Calculated properties

AgPd2Sn in P4/mmm; WC; average DOS within approximately ±0.2 eV of the Fermi level 0.460 states/eV per atom